Compound, Space group, Case, Theory, Ir quadrupole splitting [mm/s], Electric field gradient Vzz at Ir [×10²¹ V/m²], Asymmetry parameter of the electric field gradient at Ir
Ir2Pt, P-3m1, 193Ir Mössbauer spectrum, r²SCAN, 0.34, 2.18, 0.00
orthorhombic BeGd₂Ir₂, Immm, 193Ir Mössbauer spectrum, r²SCAN, -6.50, -40.4, 0.51